Task: estimate the RPBE result for Zr diffusion in bulk fcc Rh (remark: the same calculation in r2SCAN missed its lab check).
Answer: Zr_Rh–V_Rh pair migration barrier 1.67 eV